First-principles data

Calculations on the initial uptake of bis(ethylcyclopentadienyl)ruthenium after the inhibitor acetic acid (100 Pa; a layer with a one-molecule gap in each cell wherever it stays, which leaves SiOCH with none) on natively oxidized Cu (modeled by Cu2O(100), 5.6 μ-OH/nm²) vs SiOCH (modeled by methylated a-SiO2, 2.8 Si-CH3/nm², 1.4 OH/nm²) (10 Pa precursor partial pressure) with transition-state theory on HSE06-D3(BJ)//r²SCAN+rVV10 (no better than guessing on published processes) (remark: r2SCAN+rVV10 missed its lab check on sticking probabilities; first steps on ideal surfaces, not a film's selectivity; one patch of a glass that a learned potential made; the slab may have a lower form; this approach missed its lab check on selectivity; uptake on SiOCH may be too high; uptake on oxidised Cu may be too low) yield a lg of the uptake rate on surface-oxidised Cu relative to that on SiOCH, at 250 °C of -0.2 and a lg of the uptake rate on surface-oxidised Cu relative to that on SiOCH, at 350 °C of -1.0.